DFT results

MACE-MPA-0 (machine-learned potential) predicts that LaN2SbY (space group I4mm) (remark: doubtful: it relaxed to a cell whose proportions differ from the given one's by over 8%) has an E_f of -0.8 eV per atom. HSE06 gives Pb3S2Se2Sn (space group Cmmm) an E_f of -0.5 eV per atom. HSE06 predicts that CdMgTe2 (space group R3m) has an E_f of -0.8 eV per atom. r2SCAN predicts that Mn3FeB4 (space group Pm) has an E_f of -0.4 eV per atom. HSE06 gives AsCdPSn (space group I2_12_12_1) an E_f of -0.2 eV per atom. SG4 gives TaNbWRu3 (space group Pm) an E_f of -0.2 eV per atom. HSE06 predicts that AlGa3N2Sb2 (space group P3m1) has an E_f of -0.3 eV per atom. r2SCAN+SOC predicts that SrLaAg2P2 (space group P-3m1) has an E_f of -0.9 eV per atom. BLYP gives Al3CoIr2Ti3 (space group P-62m) an E_f of -0.8 eV per atom. r2SCAN predicts that SrAuPdSi2 (space group I-4m2) has an E_f of -0.6 eV per atom. PET-OMat-S (machine-learned potential) gives AgCl6GeK (space group F-43m) an E_f of -1.1 eV per atom. rMS-RPBEl gives AgBa2Sr (space group P4/mmm) an E_f of -0.1 eV per atom. PET-OMat-S (machine-learned potential) gives H2In2SeTe (space group P-6m2) an E_f of 0.2 eV per atom. PET-OMAD-S (machine-learned potential) gives InKS2 (space group I-4m2) an E_f of -0.9 eV per atom. r2SCAN gives Sn3InN (space group Pm-3m) an E_f of 0.5 eV per atom. LDA predicts that HfRuSi2Ti (space group I-4m2) has an E_f of -0.7 eV per atom.